{"compound": "amorphous In-Ga-Zn oxide (In:Ga:Zn = 1:1:4)", "system": "O atom (bonded to 2 In and 2 Zn; 3.51 Å from the defect) at an O vacancy (charge +2; the missing O was bonded to 1 In and 3 Zn; nearest metals Zn at 2.4 Å, Zn at 2.4 Å, Zn at 2.4 Å, In at 2.6 Å and Zn at 3.1 Å)", "method": "DFT-r2SCAN", "remark": "not checked against measurements; a learned potential made the glass; includes a lasting rearrangement of the glass; without the cell's charged background, about 0.2 eV higher per unit of positive charge; with the core hole its sign may differ", "O 1s binding energy shift in the initial-state approximation, relative to the O mean in the pristine film [eV]": 0.81, "ΔE_B(O 1s, initial state) with respect to the same site in the defect-free cell [eV]": 0.36}
{"compound": "amorphous InGaZnO4 of low density (5.53 g/cm³)", "system": "O atom (bonded to 2 Ga and 1 Zn; 3.86 Å from the defect) at interstitial H (charge -1; as a hydroxyl; nearest metals Zn at 2.6 Å, In at 2.8 Å, Ga at 2.9 Å, Ga at 2.9 Å and In at 3.1 Å)", "method": "DFT-r2SCAN", "remark": "not checked against measurements; a learned potential made the glass; it may ionize in a larger cell; metals trap two of the electrons, and in HSE06 such forms are almost never as stable as charge +1; without the cell's charged background, about 0.2 eV higher per unit of positive charge; with the core hole its sign may differ", "O 1s binding energy shift in the initial-state approximation, relative to the O mean in the pristine film [eV]": 0.09, "ΔE_B(O 1s, initial state) with respect to the same site in the defect-free cell [eV]": -0.20}
{"compound": "amorphous In-Ga-Zn oxide (In:Ga:Zn = 3:1:1)", "system": "O atom (bonded to 3 In and 1 Ga; 3.29 Å from the defect) at an O vacancy holding one H (charge +1; as H on metal; the missing O was bonded to 2 In and 2 Zn; nearest metals Zn at 2.0 Å, In at 2.1 Å, In at 2.4 Å, Zn at 2.6 Å and Zn at 3.1 Å)", "method": "DFT-r2SCAN", "remark": "not checked against measurements; a learned potential made the glass; without the cell's charged background, about 0.2 eV higher per unit of positive charge; with the core hole its sign may differ", "O 1s binding energy shift in the initial-state approximation, relative to the O mean in the pristine film [eV]": 0.29, "ΔE_B(O 1s, initial state) with respect to the same site in the defect-free cell [eV]": 0.14}
{"compound": "amorphous In-Ga-Zn oxide (In:Ga:Zn = 10:1:1)", "system": "O atom (bonded to 3 In and 1 Ga; 3.31 Å from the defect) at interstitial H (charge +1; as a hydroxyl; nearest metals In at 2.6 Å, In at 2.7 Å, In at 2.7 Å, Ga at 2.9 Å and In at 3.0 Å)", "method": "DFT-r2SCAN", "remark": "not checked against measurements; a learned potential made the glass; without the cell's charged background, about 0.2 eV higher per unit of positive charge; with the core hole its sign may differ", "O 1s binding energy shift in the initial-state approximation, relative to the O mean in the pristine film [eV]": 0.54, "ΔE_B(O 1s, initial state) with respect to the same site in the defect-free cell [eV]": 0.07}
{"compound": "amorphous InGaO_x (In/Ga = 1/2)", "system": "O atom (bonded to 3 Ga; 2.87 Å from the defect) (the higher in shift of 2 such) at an O vacancy (charge 0; the missing O was bonded to 2 In and 1 Ga; nearest metals Ga at 1.6 Å, In at 1.9 Å, In at 2.4 Å, Ga at 3.0 Å and Ga at 3.4 Å)", "method": "DFT-r2SCAN", "remark": "not checked against measurements; a learned potential made the glass; with the core hole its sign may differ", "O 1s binding energy shift in the initial-state approximation, relative to the O mean in the pristine film [eV]": 0.72, "ΔE_B(O 1s, initial state) with respect to the same site in the defect-free cell [eV]": 0.10}
{"compound": "amorphous GaZnO_x (Ga/Zn = 1/5)", "system": "O atom (bonded to 4 Zn; 2.50 Å from the defect) at an O vacancy holding one H (charge -1; as H on metal; the missing O was bonded to 4 Zn; nearest metals Zn at 1.7 Å, Zn at 2.1 Å, Zn at 2.2 Å, Zn at 2.7 Å and Ga at 3.1 Å)", "method": "DFT-r2SCAN", "remark": "not checked against measurements; a learned potential made the glass; it may ionize in a larger cell; metals trap two of the electrons, and in HSE06 such forms are almost never as stable as charge +1; without the cell's charged background, about 0.2 eV higher per unit of positive charge; with the core hole its sign may differ", "O 1s binding energy shift in the initial-state approximation, relative to the O mean in the pristine film [eV]": 0.04, "ΔE_B(O 1s, initial state) with respect to the same site in the defect-free cell [eV]": -0.04}
{"compound": "amorphous In-Ga-Zn oxide (In:Ga:Zn = 5:1:6)", "system": "O atom (bonded to 2 In and 2 Zn; 2.86 Å from the defect) at interstitial H (charge -1; as a hydroxyl; nearest metals In at 2.2 Å, Zn at 2.4 Å, Zn at 2.5 Å, In at 2.5 Å and In at 2.9 Å)", "method": "DFT-r2SCAN", "remark": "not checked against measurements; a learned potential made the glass; metals trap two of the electrons, and in HSE06 such forms are almost never as stable as charge +1; includes a lasting rearrangement of the glass; without the cell's charged background, about 0.2 eV higher per unit of positive charge; with the core hole its sign may differ", "O 1s binding energy shift in the initial-state approximation, relative to the O mean in the pristine film [eV]": -0.20, "ΔE_B(O 1s, initial state) with respect to the same site in the defect-free cell [eV]": 0.16}
{"compound": "glassy In2O3", "system": "O atom (bonded to 4 In; 3.93 Å from the defect) at interstitial H (charge -1; as a hydroxyl; nearest metals In at 2.6 Å, In at 2.7 Å, In at 2.7 Å, In at 3.2 Å and In at 3.2 Å)", "method": "DFT-r2SCAN", "remark": "not checked against measurements; a learned potential made the glass; it may ionize in a larger cell; metals trap two of the electrons, and in HSE06 such forms are almost never as stable as charge +1; includes a lasting rearrangement of the glass; without the cell's charged background, about 0.2 eV higher per unit of positive charge; with the core hole its sign may differ", "O 1s binding energy shift in the initial-state approximation, relative to the O mean in the pristine film [eV]": 0.96, "ΔE_B(O 1s, initial state) with respect to the same site in the defect-free cell [eV]": 0.18}
{"compound": "a-InGaZnO (In:Ga:Zn = 4:1:1)", "system": "O atom (bonded to 3 In; 3.24 Å from the defect) at an O vacancy (charge +2; the missing O was bonded to 3 In and 1 Ga; nearest metals In at 2.2 Å, In at 2.3 Å, In at 2.4 Å, Ga at 2.4 Å and In at 3.1 Å)", "method": "DFT-r2SCAN", "remark": "not checked against measurements; a learned potential made the glass; without the cell's charged background, about 0.2 eV higher per unit of positive charge; with the core hole its sign may differ", "O 1s binding energy shift in the initial-state approximation, relative to the O mean in the pristine film [eV]": -0.17, "ΔE_B(O 1s, initial state) with respect to the same site in the defect-free cell [eV]": 0.30}
{"compound": "amorphous InGaO_x (In/Ga = 1/1)", "system": "O atom (bonded to 1 In and 2 Ga; 2.39 Å from the defect) at interstitial H (charge -1; as H on metal; nearest metals In at 1.8 Å, Ga at 2.1 Å, In at 2.3 Å, Ga at 3.3 Å and In at 3.4 Å)", "method": "DFT-r2SCAN", "remark": "not checked against measurements; a learned potential made the glass; usually not the lowest form at this charge; without the cell's charged background, about 0.2 eV higher per unit of positive charge; with the core hole its sign may differ", "O 1s binding energy shift in the initial-state approximation, relative to the O mean in the pristine film [eV]": -0.72, "ΔE_B(O 1s, initial state) with respect to the same site in the defect-free cell [eV]": -0.71}
{"compound": "a-InGaZnO (In:Ga:Zn = 1:3:2)", "system": "O atom (bonded to 1 In, 1 Ga and 1 Zn; 3.00 Å from the defect) at an O vacancy holding one H (charge +1; as H on metal; the missing O was bonded to 2 Ga and 1 Zn; nearest metals Ga at 2.0 Å, Ga at 2.0 Å, Zn at 2.9 Å, Ga at 3.2 Å and Ga at 3.3 Å)", "method": "DFT-r2SCAN", "remark": "not checked against measurements; a learned potential made the glass; without the cell's charged background, about 0.2 eV higher per unit of positive charge; with the core hole its sign may differ", "O 1s binding energy shift in the initial-state approximation, relative to the O mean in the pristine film [eV]": -0.32, "ΔE_B(O 1s, initial state) with respect to the same site in the defect-free cell [eV]": -0.26}
{"compound": "a-InGaZnO (In:Ga:Zn = 2:2:1)", "system": "O atom (bonded to 3 In; 3.93 Å from the defect) at interstitial H (charge -1; as H on metal; nearest metals Ga at 1.8 Å, In at 1.9 Å, Ga at 2.8 Å, In at 3.1 Å and In at 3.3 Å)", "method": "DFT-r2SCAN", "remark": "not checked against measurements; a learned potential made the glass; usually not the lowest form at this charge; without the cell's charged background, about 0.2 eV higher per unit of positive charge; with the core hole its sign may differ", "O 1s binding energy shift in the initial-state approximation, relative to the O mean in the pristine film [eV]": -0.51, "ΔE_B(O 1s, initial state) with respect to the same site in the defect-free cell [eV]": -0.06}
{"compound": "glassy Ga2O3", "system": "O atom (neighbours Ga at 1.86 Å (which has 4 O), Ga at 1.89 Å (5 O), Ga at 1.94 Å (5 O)), defect-free, melt-quenched sample 1", "method": "DFT-r2SCAN", "remark": "not checked against measurements; a learned potential made the glass", "O 1s binding energy shift in the initial-state approximation, relative to the O mean in the pristine film [eV]": 0.36}
{"compound": "a-InGaZnO (In:Ga:Zn = 3:1:2)", "system": "O atom (bonded to 1 In, 1 Ga and 2 Zn; 3.92 Å from the defect) at interstitial H (charge -1; as a hydroxyl; nearest metals Ga at 2.5 Å, In at 2.8 Å, Zn at 2.8 Å, Zn at 3.2 Å and Ga at 3.3 Å)", "method": "DFT-r2SCAN", "remark": "not checked against measurements; a learned potential made the glass; it may ionize in a larger cell; metals trap two of the electrons, and in HSE06 such forms are almost never as stable as charge +1; without the cell's charged background, about 0.2 eV higher per unit of positive charge; with the core hole its sign may differ", "O 1s binding energy shift in the initial-state approximation, relative to the O mean in the pristine film [eV]": 0.95, "ΔE_B(O 1s, initial state) with respect to the same site in the defect-free cell [eV]": -0.01}
{"compound": "amorphous GaZnO_x (Ga/Zn = 5/1)", "system": "O atom (bonded to 2 Ga and 1 Zn; to 3 Ga and 1 Zn without the defect; 1.91 Å from the defect) at an O vacancy holding one H (charge +1; as H on metal; the missing O was bonded to 3 Ga; nearest metals Ga at 1.7 Å, Ga at 1.8 Å, Ga at 2.2 Å, Ga at 3.5 Å and Ga at 3.5 Å)", "method": "DFT-r2SCAN", "remark": "not checked against measurements; a learned potential made the glass; without the cell's charged background, about 0.2 eV higher per unit of positive charge; with the core hole its sign may differ", "O 1s binding energy shift in the initial-state approximation, relative to the O mean in the pristine film [eV]": 0.21, "ΔE_B(O 1s, initial state) with respect to the same site in the defect-free cell [eV]": 0.31}
{"compound": "a-InGaZnO (In:Ga:Zn = 3:2:1)", "system": "O atom (bonded to 3 In and 1 Ga; 3.80 Å from the defect) at interstitial H (charge -1; as a hydroxyl; nearest metals Ga at 2.3 Å, Zn at 2.5 Å, Ga at 2.6 Å, In at 2.8 Å and In at 2.8 Å)", "method": "DFT-r2SCAN", "remark": "not checked against measurements; a learned potential made the glass; metals trap two of the electrons, and in HSE06 such forms are almost never as stable as charge +1; includes a lasting rearrangement of the glass; without the cell's charged background, about 0.2 eV higher per unit of positive charge; with the core hole its sign may differ", "O 1s binding energy shift in the initial-state approximation, relative to the O mean in the pristine film [eV]": 0.22, "ΔE_B(O 1s, initial state) with respect to the same site in the defect-free cell [eV]": 0.15}
{"compound": "a-InGaZnO (In:Ga:Zn = 1:1:2)", "system": "O atom (bonded to 2 In and 2 Zn; 3.03 Å from the defect) at interstitial H (charge +1; as a hydroxyl; nearest metals Ga at 2.4 Å, Zn at 2.5 Å, Zn at 2.6 Å, Zn at 2.8 Å and Ga at 2.9 Å)", "method": "DFT-r2SCAN", "remark": "not checked against measurements; a learned potential made the glass; without the cell's charged background, about 0.2 eV higher per unit of positive charge; with the core hole its sign may differ", "O 1s binding energy shift in the initial-state approximation, relative to the O mean in the pristine film [eV]": 0.54, "ΔE_B(O 1s, initial state) with respect to the same site in the defect-free cell [eV]": 0.09}
{"compound": "amorphous In-Zn oxide (In:Zn = 1:3)", "system": "O atom (bonded to 2 In and 2 Zn; 3.17 Å from the defect) at an O vacancy holding two H (charge 0; as two H on metals; the missing O was bonded to 1 In and 3 Zn; nearest metals Zn at 2.1 Å, Zn at 2.1 Å, Zn at 2.3 Å, In at 2.3 Å and Zn at 3.2 Å)", "method": "DFT-r2SCAN", "remark": "not checked against measurements; a learned potential made the glass; with the core hole its sign may differ", "O 1s binding energy shift in the initial-state approximation, relative to the O mean in the pristine film [eV]": -0.03, "ΔE_B(O 1s, initial state) with respect to the same site in the defect-free cell [eV]": 0.11}
{"compound": "a-InGaZnO (In:Ga:Zn = 1:3:6)", "system": "O atom (bonded to 4 Zn; 3.80 Å from the defect) at interstitial H (charge -1; as H on metal; nearest metals Zn at 1.7 Å, Zn at 1.7 Å, Ga at 2.6 Å, Zn at 2.7 Å and Ga at 3.0 Å)", "method": "DFT-r2SCAN", "remark": "not checked against measurements; a learned potential made the glass; usually not the lowest form at this charge; without the cell's charged background, about 0.2 eV higher per unit of positive charge; with the core hole its sign may differ", "O 1s binding energy shift in the initial-state approximation, relative to the O mean in the pristine film [eV]": -0.43, "ΔE_B(O 1s, initial state) with respect to the same site in the defect-free cell [eV]": -0.02}
{"compound": "a-InGaZnO (In:Ga:Zn = 2:1:2)", "system": "O atom (bonded to 1 In and 3 Zn; 3.02 Å from the defect) at interstitial H (charge -1; as H on metal; nearest metals Zn at 1.6 Å, In at 2.0 Å, Zn at 2.8 Å, Zn at 3.5 Å and Zn at 3.6 Å)", "method": "DFT-r2SCAN", "remark": "not checked against measurements; a learned potential made the glass; usually not the lowest form at this charge; without the cell's charged background, about 0.2 eV higher per unit of positive charge; with the core hole its sign may differ", "O 1s binding energy shift in the initial-state approximation, relative to the O mean in the pristine film [eV]": -0.20, "ΔE_B(O 1s, initial state) with respect to the same site in the defect-free cell [eV]": 0.09}
{"compound": "a-InGaZnO (In:Ga:Zn = 2:1:1)", "system": "O atom (neighbours Ga at 1.84 Å (which has 4 O), In at 2.13 Å (6 O), In at 2.19 Å (6 O); 2.58 Å from the defect) at interstitial H (charge -1; as H on metal; nearest metals In at 1.8 Å, Ga at 2.6 Å, Zn at 2.7 Å, Zn at 2.7 Å and In at 2.7 Å)", "method": "DFT-r2SCAN", "remark": "not checked against measurements; a learned potential made the glass; usually not the lowest form at this charge; includes a lasting rearrangement of the glass; without the cell's charged background, about 0.2 eV higher per unit of positive charge; with the core hole its sign may differ", "O 1s binding energy shift in the initial-state approximation, relative to the O mean in the pristine film [eV]": -0.55, "ΔE_B(O 1s, initial state) with respect to the same site in the defect-free cell [eV]": -0.95}
{"compound": "amorphous Ga-Zn oxide (Ga:Zn = 1:2)", "system": "O atom (bonded to 1 Ga and 2 Zn; 3.90 Å from the defect) at an O vacancy (charge 0; the missing O was bonded to 2 Ga and 1 Zn; nearest metals Ga at 1.6 Å, Ga at 1.6 Å, Zn at 2.9 Å, Zn at 3.4 Å and Zn at 3.4 Å)", "method": "DFT-r2SCAN", "remark": "not checked against measurements; a learned potential made the glass; includes a lasting rearrangement of the glass; with the core hole its sign may differ", "O 1s binding energy shift in the initial-state approximation, relative to the O mean in the pristine film [eV]": -0.06, "ΔE_B(O 1s, initial state) with respect to the same site in the defect-free cell [eV]": -0.06}
{"compound": "a-InGaZnO (In:Ga:Zn = 4:2:3)", "system": "O atom (bonded to 2 In and 1 Ga; 2.83 Å from the defect) at interstitial H (charge -1; as H on metal; nearest metals In at 1.8 Å, In at 2.0 Å, Ga at 2.1 Å, In at 2.6 Å and In at 3.5 Å)", "method": "DFT-r2SCAN", "remark": "not checked against measurements; a learned potential made the glass; usually not the lowest form at this charge; without the cell's charged background, about 0.2 eV higher per unit of positive charge; with the core hole its sign may differ", "O 1s binding energy shift in the initial-state approximation, relative to the O mean in the pristine film [eV]": -0.62, "ΔE_B(O 1s, initial state) with respect to the same site in the defect-free cell [eV]": -0.12}
{"compound": "amorphous GaZnO_x (Ga/Zn = 1/1)", "system": "O atom (bonded to 2 Ga and 1 Zn; 1.91 Å from the defect) at interstitial H (charge -1; as a hydroxyl; nearest metals Ga at 2.4 Å, Zn at 2.4 Å, Ga at 2.7 Å, Ga at 2.8 Å and Ga at 2.8 Å)", "method": "DFT-r2SCAN", "remark": "not checked against measurements; a learned potential made the glass; metals trap two of the electrons, and in HSE06 such forms are almost never as stable as charge +1; includes a lasting rearrangement of the glass; without the cell's charged background, about 0.2 eV higher per unit of positive charge; with the core hole its sign may differ", "O 1s binding energy shift in the initial-state approximation, relative to the O mean in the pristine film [eV]": 0.06, "ΔE_B(O 1s, initial state) with respect to the same site in the defect-free cell [eV]": 0.44}
{"compound": "amorphous InZnO_x (In/Zn = 1/5)", "system": "O atom (neighbours Zn at 1.93 Å (which has 4 O), Zn at 1.97 Å (4 O), In at 2.08 Å (5 O)), defect-free, melt-quenched sample 1", "method": "DFT-r2SCAN", "remark": "not checked against measurements; a learned potential made the glass", "O 1s binding energy shift in the initial-state approximation, relative to the O mean in the pristine film [eV]": -0.24}
{"compound": "amorphous In-Ga-Zn oxide (In:Ga:Zn = 1:2:1)", "system": "O atom (bonded to 1 In, 1 Ga and 1 Zn; 2.72 Å from the defect) at an O vacancy holding two H (charge +2; as one H on metal and a hydroxyl; the missing O was bonded to 1 In, 2 Ga and 1 Zn; nearest metals Zn at 1.8 Å, In at 2.0 Å, Ga at 2.4 Å, Ga at 2.8 Å and Ga at 3.2 Å)", "method": "DFT-r2SCAN", "remark": "not checked against measurements; a learned potential made the glass; includes a lasting rearrangement of the glass; without the cell's charged background, about 0.2 eV higher per unit of positive charge; with the core hole its sign may differ", "O 1s binding energy shift in the initial-state approximation, relative to the O mean in the pristine film [eV]": -0.14, "ΔE_B(O 1s, initial state) with respect to the same site in the defect-free cell [eV]": 0.15}
{"compound": "a-InGaZnO (In:Ga:Zn = 5:1:3)", "system": "O atom (bonded to 3 In and 1 Zn; 3.60 Å from the defect) at an O vacancy (charge 0; the missing O was bonded to 3 In and 1 Zn; nearest metals Zn at 1.6 Å, In at 2.0 Å, In at 2.2 Å, In at 2.4 Å and In at 3.6 Å)", "method": "DFT-r2SCAN", "remark": "not checked against measurements; a learned potential made the glass; it may ionize in a larger cell; with the core hole its sign may differ", "O 1s binding energy shift in the initial-state approximation, relative to the O mean in the pristine film [eV]": -0.05, "ΔE_B(O 1s, initial state) with respect to the same site in the defect-free cell [eV]": -0.02}